First-principles data

harmonic transition-state theory on RPBE//rev-vdW-DF2 predicts that the reaction N2* → 2 N* on Si-terminated NbSi2(10-12) precovered with 5.9 N per nm² (1.53 nm² cell) (remark: the surface itself rearranges; counts from the reactant's rearranged layer) has a log10 of the reactive sticking probability at 300 °C, assuming no blocking by the layer of -16.7.
harmonic transition-state theory on r2SCAN+rVV10//rev-vdW-DF2 predicts that the elementary step HCHO* → HCO* + H* on O-covered Ru(0001) with 11.8 preadsorbed O atoms per nm² (A = 1.02 nm²) (remark: the same calculation in rev-vdW-DF2 missed its lab check on clean surfaces' barriers; the barrier may be too high, as the path starts above the reactants' lowest state; any barrier to entering the layer is left out) has a log10 of the reactive sticking probability at 300 °C, assuming no blocking by the layer of -2.6.
harmonic transition-state theory on r2SCAN+rVV10//rev-vdW-DF2 predicts that the elementary step CH3CH2I* → CH2CH2I* + H* on I-covered Mo(110) with 5.3 preadsorbed I atoms per nm² (A = 1.12 nm²) (remark: the same calculation in rev-vdW-DF2 missed its lab check on clean surfaces' barriers; the barrier may be too high, as the path starts above the reactants' lowest state; any barrier to entering the layer is left out; the saddle is mainly another motion than the bond's breaking; further bonds break past the saddle) has a log10 of the reactive sticking probability at 300 °C, assuming no blocking by the layer of -1.5.
harmonic transition-state theory on r2SCAN+rVV10//rev-vdW-DF2 gives N2H4(ad) → 2 NH2(ad) on Ir(111) (CO precoverage: 7.8 nm⁻²) (A = 1.03 nm²) (remark: the same calculation in rev-vdW-DF2 missed its lab check on clean surfaces' barriers; the layer rearranges into a higher form than its reference, and a lower one may exist; any barrier to entering the layer is left out; the saddle is mainly another motion than the bond's breaking) a log10 of the reactive sticking probability at 300 °C, assuming no blocking by the layer of 0.0.